{"formula": "Sr2Cu3InGe4", "sg": "P-4m2", "case": "Ga substituting for In, 1 in 4", "xc": "DFT-HSE06", "substitutional energy [eV]": -0.19}
{"formula": "Ca5Pd2Ge", "sg": "Fmmm", "case": "Cu substituting for Pd, 1 in 8", "xc": "DFT-r2SCAN", "substitutional energy [eV]": 1.37}
{"formula": "Zr5Te6", "sg": "P-3m1", "case": "P substituting for Te (site 3 of 3), 1 in 18", "xc": "DFT-HSE06", "substitutional energy [eV]": -0.09}
{"formula": "ScTiNi4Al2", "sg": "P4/mmm", "case": "Cd substituting for Al (14-fold site), 1 in 8", "xc": "DFT-PBEsol", "substitutional energy [eV]": 1.10}
{"formula": "HfCoSi", "sg": "P4/nmm", "case": "Cu substituting for Co, 1 in 8", "xc": "WC", "remark": "doubtful: it includes the strain energy of another functional's geometry", "substitutional energy [eV]": 0.95}
{"formula": "LaZnGa3", "sg": "I4mm, #107", "case": "Li at the Ga position (5-fold site), 1 in every 15 substituted", "xc": "DFT-PBEsol", "substitutional energy [eV]": 0.51}
{"formula": "Fr2AlSb2", "sg": "C2/c, #15", "case": "Cd at the Al position, 1 in every 6 substituted", "xc": "mBEEF", "remark": "doubtful: it includes the strain energy of another functional's geometry", "substitutional energy [eV]": 0.85}
{"formula": "Ti2Ru3RhAl2", "sg": "Pmm2, #25", "case": "W at the Ru position (next to 2 Al, 2 Rh, 4 Ru and 6 Ti), 1 in every 12 substituted", "xc": "DFT-HSE06", "remark": "doubtful: the cell isn't fully relaxed", "substitutional energy [eV]": 3.31}
{"formula": "L12 Fe3Ge", "case": "Pb at the Ge position, 1 in every 8 substituted", "xc": "SevenNet-l3i5 (machine-learned potential)", "substitutional energy [eV]": 2.18}
{"formula": "Hf2PtS6", "sg": "P-3m1, #164", "case": "As at the S position (site 3 of 3), 1 in every 24 substituted", "xc": "r2SCAN+rVV10", "substitutional energy [eV]": 3.07}
{"formula": "ZrSn3S4Se4", "sg": "C2/m, #12", "case": "I at the S position (next to 2 Sn and 1 Zr), 1 in every 8 substituted", "xc": "N12", "remark": "doubtful: it includes the strain energy of another functional's geometry", "substitutional energy [eV]": 0.04}
{"formula": "2H-WS2", "case": "Te at the W position, 1 in every 8 substituted", "xc": "DFT (LDA)", "substitutional energy [eV]": 6.18}
{"formula": "Cd6SSe2Te3", "sg": "Cm", "case": "Hg substituting for Cd (site 5 of 6), 1 in 18", "xc": "DFT-PBEsol", "substitutional energy [eV]": 0.81}
{"formula": "Cu2PS4", "sg": "I-42m", "case": "Se substituting for P, 1 in 8", "xc": "DFT-HSE06", "remark": "doubtful: it relaxed to a cell whose proportions differ from the given one's by over 8%", "substitutional energy [eV]": 2.56}
{"formula": "TiPtS4", "sg": "P-3m1, #164", "case": "Al at the Pt position, 1 in every 6 substituted", "xc": "HSE06+D3(BJ)", "remark": "doubtful: it includes the strain energy of another functional's geometry", "substitutional energy [eV]": -1.33}
{"formula": "PdAu3Ag5Sn3", "sg": "P3m1, #156", "case": "Cu at the Pd position, 1 in every 4 substituted", "xc": "r2SCAN+SOC", "remark": "doubtful: it includes the strain energy of another functional's geometry", "substitutional energy [eV]": 0.87}
{"formula": "Rh7Sn", "sg": "Fm-3m", "case": "Pb substituting for Sn, 1 in 4", "xc": "r2SCAN+SOC", "substitutional energy [eV]": 1.45}
{"formula": "Ta2NbIr", "sg": "P42/mmc", "case": "Pt substituting for Ir, 1 in 8", "xc": "MACE-MPA-0 (machine-learned potential)", "substitutional energy [eV]": -0.01}
{"formula": "Ca3SiO", "sg": "Imma, #74", "case": "Bi at the Si position, 1 in every 8 substituted", "xc": "DFT-PBEsol", "remark": "doubtful", "substitutional energy [eV]": -0.79}
{"formula": "thortveitite-type Y2Si2O7", "case": "Sc at the Y position, 1 in every 6 substituted", "xc": "DFT-r2SCAN", "substitutional energy [eV]": 0.38}
{"formula": "MgGaAlO4", "sg": "C2/m, #12", "case": "Sn at the Ga position, 1 in every 6 substituted", "xc": "DFT-PBEsol", "substitutional energy [eV]": 3.26}
{"formula": "InTe", "sg": "Fm-3m", "case": "Al substituting for In, 1 in 16", "xc": "MS-PBEl", "remark": "doubtful: it includes the strain energy of another functional's geometry", "substitutional energy [eV]": 0.14}
{"formula": "YAgZrS4", "sg": "Imma, #74", "case": "Bi at the S position (next to 1 Ag, 2 Y and 1 Zr), 1 in every 16 substituted", "xc": "DFT (LDA)", "remark": "doubtful: it includes the strain energy of another functional's geometry", "substitutional energy [eV]": 3.85}
{"formula": "Hf4Nb2Al3C3", "sg": "C2/c, #15", "case": "In at the Al position (site 2 of 2), 1 in every 6 substituted", "xc": "DFT-HSE06", "substitutional energy [eV]": 0.16}
{"formula": "Zr3CAs", "sg": "Cmcm, #63", "case": "Al at the As position, 1 in every 6 substituted", "xc": "DFT-r2SCAN", "substitutional energy [eV]": 2.46}
{"formula": "Ca2Nb2O7", "sg": "Fd-3m", "case": "Y substituting for Ca, 1 in 8", "xc": "MACE-MPA-0 (machine-learned potential)", "substitutional energy [eV]": -1.43}
{"formula": "BaSr2S3", "sg": "Immm, #71", "case": "Sc at the Sr position, 1 in every 10 substituted", "xc": "PET-OMAD-S (machine-learned potential)", "substitutional energy [eV]": 1.07}
{"formula": "Ti2NiB2", "sg": "P4/mbm, #127", "case": "Co at the Ni position, 1 in every 8 substituted", "xc": "BEEF-vdW", "remark": "doubtful: it includes the strain energy of another functional's geometry", "substitutional energy [eV]": -0.25}
{"formula": "SrCaSi4", "sg": "P-3m1, #164", "case": "Cd at the Ca position, 1 in every 4 substituted", "xc": "WC", "remark": "doubtful: it includes the strain energy of another functional's geometry", "substitutional energy [eV]": 2.36}
{"formula": "CsBeBr3", "sg": "R3m", "case": "Cl substituting for Br, 1 in 27", "xc": "DFT-PBEsol", "substitutional energy [eV]": -0.42}
{"formula": "Ag2GeSSe2", "sg": "Cmc21, #36", "case": "Si at the Ge position, 1 in every 6 substituted", "xc": "PET-MAD-S 1.6 (machine-learned potential)", "substitutional energy [eV]": -0.71}
{"formula": "WAs2", "sg": "C2/m, #12", "case": "Se at the W position, 1 in every 12 substituted", "xc": "DFT-r2SCAN", "substitutional energy [eV]": 2.42}